Simulation summary

intermetallic BaPtCd [P-6m2, no. 187] | PBEsol | enthalpy of formation -0.5 eV atom⁻¹